DFT results

* RhAs in Pnma: LDA density of states within about 0.2 eV of the Fermi energy 0.505 states/eV per atom